Computed values

We ran HSE06 on monoclinic NbBiBa₂O₆ (space group C2/m, no. 12) and found that its cell length a is 10.43 Å, its lattice parameter b is 6.032 Å, its lattice parameter c is 6.087 Å, its ρ is 7.142 g/cm³, its mean nearest-neighbor separation is 2.164 Å and its angle between the a and c axes of the conventional cell is 125.2 °.